[r2SCAN+rVV10] Zr4Sb3 [#220]: formation energy = -0.81 eV per atom
[r2SCAN] AlPtRuTa2Sb [#160]: calculated band gap = 0.83 eV
[r2SCAN] Sr2ScV2O9 [P21/m]: formation energy = -2.98 eV per atom
[HSE06] LuLaSe3 [#62]: calculated least direct gap = 2.36 eV, calculated band gap with spin-orbit coupling = 1.89 eV
[HSE06] NbSc13Ge7Se7 [#146]: calculated band gap = 0.00 eV
[HSE06] Ba2OTe [P4/nmm]: calculated band gap = 2.65 eV [experiment: optical gap = 3.0 eV (approximate value)]
[r2SCAN] AlAuHg2S4 [#121]: volume = 23.3 Å³ per atom
[r2SCAN+rVV10] La2GeS [#166]: bulk modulus = 66 GPa
[r2SCAN+U] Ni5O8 [#212]: density = 5.54 g/cm³
[r2SCAN] Pd15CsBS2 [#1]: density = 8.78 g/cm³, energy above competing phases = 64 meV/atom, cohesive energy = 4.13 eV/atom, states at Fermi level = 0.80 per eV per atom
[r2SCAN] YLiO2 (0001) surface [#166]: ionization potential = 4.82 eV
[G0W0 with the Bethe-Salpeter equation (from r2SCAN)] SnHfO3 [#148]: energy of the lowest direct exciton by G0W0 and the Bethe-Salpeter equation = 4.65 eV, calculated binding energy of the exciton that the optical gap counts = 0.61 eV
[r2SCAN] Sc2Si [Pnma], element: Si: surface energy of the lowest termination of the easiest face = 1.25 J/m², work function of the lowest termination of the easiest face = 3.27 eV, share of Si in the easiest face as seen from above = 15 %
[r2SCAN] Pt5Ga3 [Cmmm]: density = 16.53 g/cm³, energy above competing phases = 23 meV/atom, cohesive energy = 5.20 eV/atom, states at Fermi level = 0.31 per eV per atom
[r2SCAN+U] CuCr2O4 [I41/amd], (001) surface (remark: may be polar): surface energy = 1.34 J/m²
[r2SCAN] LaSrN3 [#12]: volume = 17.0 Å³ per atom
[r2SCAN] Mo8Pd7Nb4Se8S16 [#160]: formation energy = -0.76 eV per atom
[r2SCAN+rVV10] CrAs [#194]: formation energy = -0.41 eV per atom
[r2SCAN] Hf4CaO9 [#82]: formation energy = -3.72 eV per atom
[HSE06] Zn3CdO4 [#156]: volume = 12.9 Å³ per atom
[HSE06] Ba2RbPCl2 [#194]: calculated least direct gap = 2.10 eV, calculated band gap with spin-orbit coupling = 2.09 eV
[r2SCAN+U+rVV10] Co4(H2PO3)(H3PO2)(H2PO2)2Cl5·3H2O [#1]: formation energy = -1.19 eV per atom
[r2SCAN] CoMn2Si [#129]: density = 7.27 g/cm³, energy above competing phases = 23 meV/atom, cohesive energy = 4.32 eV/atom, states at Fermi level = 0.35 per eV per atom
[r2SCAN] alpha-Al2O3 [R-3c]: electronic permittivity = 3.06, lowest optical vibration at Γ = 306 cm⁻¹, highest vibration at Γ, with the longitudinal shift = 906 cm⁻¹ [experiment: electronic permittivity = 3.1 (single crystal, 300 K)]